crystal	space group	case	method	remark	result	lab value
hexagonal Ti$_4$GaSn (11$\bar{2}$0)	P$\bar{6}$m2	4.6-Å-thick slab	hybrid DFT (HSE06)	doubtful: it includes the strain energy of another functional's geometry	surface energy γ 1.67 J/m²	-
trigonal TaW$_3$Se$_7$Te	P3m1	-	rVV10	-	shear modulus (VRH average) 26.09 GPa; Young's modulus (Voigt–Reuss–Hill average) 65.78 GPa; elastic stiffness coefficient c$_{11}$ 130.3 GPa; elastic stiffness coefficient c$_{12}$ 39.13 GPa; elastic stiffness coefficient c$_{13}$ 14.86 GPa; elastic stiffness coefficient c$_{33}$ 56.63 GPa	-
rhombohedral Cu$_3$NbSeTe$_3$	R3m	Bi$_\text{Se}$ center, 1/4 substitution	hybrid DFT (HSE06)	-	calculated widest DOS gap near the Fermi level E$_F$ 1.342 eV; calculated HOMO-LUMO gap 0.000 eV	-
orthorhombic NbFeIrNi	Pmmm	Li$_\text{Ni}$ center, 1/8 substitution	r2SCAN+rVV10	doubtful: it includes the strain energy of another functional's geometry	substitutional energy 1.17 eV	-
RuNiGaAl	Pmmm	Si substituting for Al, 1 in 8	PET-OMat-S (machine-learned potential)	-	substitutional energy 0.54 eV	-
tetragonal La$_2$Pd$_4$Al$_3$Si	P$\bar{4}$m2	Al$_\text{La}$[0] center, 30 atoms per supercell	DFT (PBEsol)	-	density of electronic states g(E) within roughly 0.4 eV on either side of the Fermi level 0.583 states/eV per atom	-
ScInZnSe3	Cmcm	(110) surface, 3.7 Å film	DFT (r2SCAN)	-	VBM depth below vacuum 5.11 eV	-
tetragonal SrHN (1 1 0)	I4mm	7.9-Å-thick slab	DFT (PBEsol)	doubtful: the cell's symmetry or starting geometry may have kept it from a lower structure	VBM depth below vacuum 2.25 eV	-
rhombohedral RuPtAl$_4$ (11$\bar{2}$0)	R$\bar{3}$m	4.1-Å-thick slab	BEEF-vdW	-	density of electronic states g(E) within roughly 0.2 eV on either side of the Fermi level 0.647 states/eV per atom	-
trigonal InAl$_5$N$_6$	P3m1	Vac$_\text{N}$[0] center (site 6 of 6), 48-site supercell, all Δμ = 0 relative to the elemental phases	PET-OMat-S (machine-learned potential)	-	ΔE$_f$ 0.38 eV	-
trigonal RbMgCrF$_6$	P312	-	r2SCAN+rVV10	-	calculated widest DOS gap near the Fermi level E$_F$ 3.678 eV; calculated HOMO-LUMO gap 3.678 eV	-
Sn2S3Se	P3m1	Bi substituting for Se (site 2 of 2), 25% Bi	PBE0	doubtful	M$_{tot}$ per cell 0.000 μ_B; maximum local spin moment 0.000 μ_B	-
Ti3MoCo2	P4/mmm	(101) surface, 5.7 Å film	HISS	-	calculated E$_{gap}$ 0.00 eV	-
orthorhombic SrCaPdGa (1 1 0)	Amm2	10.7-Å-thick slab	HSEsol	-	density of electronic states g(E) within roughly 0.2 eV on either side of the Fermi level 0.513 states/eV per atom	-
double perovskite Bi$_2$MnNiO$_6$	P2$_1$/c	Vac$_\text{Ni}$[0] center, 40-site supercell, all Δμ = 0 relative to the elemental phases	hybrid DFT (HSE06)	doubtful: it includes the strain energy of another functional's geometry	ΔE$_f$ 4.48 eV	-
orthorhombic La$_3$Zn$_2$Sn$_2$	Immm	-	optPBE-vdW	doubtful: it includes the strain energy of another functional's geometry	formation energy from the elements -0.64 eV/atom	-
orthorhombic Ti$_5$Si (1 0 0)	Cmmm	5.9-Å-thick slab	hybrid DFT (HSE06)	-	calculated E$_{gap}$ 0.00 eV	-
AgInSe2	R-3m	Ru substituting for Ag, 1 in 13	MS-B86bl	doubtful: it includes the strain energy of another functional's geometry	substitutional energy 0.26 eV	-
TaIr	Pmma	-	DFT (PBEsol)	-	formation energy from the elements -0.58 eV/atom	-
InGa2P2Sb	Imm2	(010) surface, 10.3 Å film	PET-MAD-S 1.6+D3(BJ) (machine-learned potential)	-	surface energy γ 0.78 J/m²	-
Cu2O	Pn-3m	(311) surface, 7.6 Å film	HISS	-	calculated E$_{gap}$ 1.03 eV	bulk Cu2O (Pn-3m): band gap 2.17 eV
Mg2CuAs2O8	P-1	(001) surface, 6.2 Å film	DFT (r2SCAN)	-	VBM depth below vacuum 7.74 eV	-
cubic YIrZn$_4$	F$\bar{4}$3m	Vac$_\text{Zn}$[0] center, 24 atoms per supercell	hybrid DFT (HSE06)	-	calculated widest DOS gap near the Fermi level E$_F$ 0.859 eV; calculated HOMO-LUMO gap 0.000 eV	-
tetragonal CaRhSb$_2$	P4/nmm	-	DFT (PBEsol)	-	elastic stiffness coefficient c$_{44}$ 32.12 GPa; Poisson's ratio from the Hill-averaged bulk and shear moduli 0.254; longitudinal sound speed in the polycrystalline material 3.841 km/s; v$_t$ (polycrystal) 2.205 km/s; elastic Debye temperature θ$_D$ 256.2 K	-